Simulation summary

Within r2SCAN, IrNa4O5 [P-1] is found to have a mean Bader effective charge Q_B of Na of 0.87 e, a mean Bader effective charge Q_B of Ir of 2.20 e and a mean Bader effective charge Q_B of O of -1.13 e.
NpO6Rb2 [Immm] was studied in HSE06, where its calculated smallest valence-to-conduction band separation at the same k-point equals 2.59 eV and its calculated band-gap energy (incl. SOC) equals 2.44 eV.